Simulation summary

At the PBE level, the (100) facet of orthorhombic PdAg3 (Pnnm, #58) (film 5.0 angstroms in thickness) shows a DOS near E_F (about ±0.2 eV) of 0.352 states/eV per atom.

According to PBE+D3(BJ), monoclinic NbTaO4 (Cm, #8) has an atomic volume of 12 Å^3/atom.

According to rev-vdW-DF2, a neutral Se self-interstitial (Se_i) in monoclinic Hf2TiSe6 (C2/m, #12) (27 atoms/cell) has a DOS near E_F (about ±0.4 eV) of 0.172 states/eV per atom.

According to PBE, the (110) facet of rock salt manganous oxide (Fm-3m, #225) (film 9.4 angstroms in thickness) (remark: not the ground state) has a DOS near E_F (about ±0.2 eV) of 0.573 states/eV per atom, a DOS spin polarization near E_F of 19.39 % and a maximum spin magnetic moment on a single atom of 4.357 Bohr magnetons.